First-principles data

Ag$_4$Mg$_5$Pt in P4/mmm was studied in r2SCAN, where its unscreened plasma energy of free electrons equals 7.72 eV, its least unscreened plasma energy over polarisations equals 7.30 eV, its lowest plasmon equals 7.84 eV, its plasmonic quality −ε1/ε2 at 633 nm equals 1.2, its sunlight absorbed by an opaque piece equals 18 % and its daylight through a 10 nm film equals 28 %.
Within r2SCAN, Am$_2$CeO$_6$ in P-3m1 is found to have a unscreened plasma energy of free electrons of 1.91 eV, a least unscreened plasma energy over polarisations of 0.47 eV, a lowest plasmon of 15.25 eV, a sunlight absorbed by an opaque piece of 76 %, a daylight through a 10 nm film of 83 % and a width of hyperbolic range of 0.00 eV.
Within r2SCAN, CuGe$_4$NiSr$_2$ in Amm2 is found to have a unscreened plasma energy of free electrons of 4.30 eV, a least unscreened plasma energy over polarisations of 3.25 eV, a lowest plasmon of 13.75 eV, a sunlight absorbed by an opaque piece of 45 %, a daylight through a 10 nm film of 38 % and a width of hyperbolic range of 0.00 eV.
Within r2SCAN, Al$_9$Pd$_2$Sc$_3$ in Immm is found to have a unscreened plasma energy of free electrons of 2.76 eV, a least unscreened plasma energy over polarisations of 2.59 eV, a lowest plasmon of 15.34 eV, a plasmonic quality −ε1/ε2 at 633 nm of 0.06, a sunlight absorbed by an opaque piece of 41 % and a daylight through a 10 nm film of 20 %.
Within r2SCAN, antiperovskite CLa$_3$Pb is found to have a unscreened plasma energy of free electrons of 2.94 eV, a lowest plasmon of 10.54 eV, a sunlight absorbed by an opaque piece of 53 %, a daylight through a 10 nm film of 29 % and a mean interband ε2 from 800 to 2500 nm of 19.
Within r2SCAN, BaIn$_4$Rh in Cmcm is found to have a unscreened plasma energy of free electrons of 3.99 eV, a least unscreened plasma energy over polarisations of 3.22 eV, a lowest plasmon of 11.16 eV, a plasmonic quality −ε1/ε2 at 633 nm of 0.67, a sunlight absorbed by an opaque piece of 32 % and a daylight through a 10 nm film of 28 %.
Within r2SCAN, Ru$_2$Y$_3$ in P6$_3$/m is found to have a unscreened plasma energy of free electrons of 2.52 eV, a least unscreened plasma energy over polarisations of 1.42 eV, a lowest plasmon of 11.63 eV, a sunlight absorbed by an opaque piece of 42 %, a daylight through a 10 nm film of 21 % and a width of hyperbolic range of 0.00 eV.
BaRu$_2$Si$_2$Sr in P4mm was studied in r²SCAN+rVV10, where its unscreened plasma energy of free electrons equals 2.01 eV, its least unscreened plasma energy over polarisations equals 1.70 eV, its lowest plasmon equals 12.10 eV, its sunlight absorbed by an opaque piece equals 58 %, its daylight through a 10 nm film equals 46 % and its width of hyperbolic range equals 0.00 eV.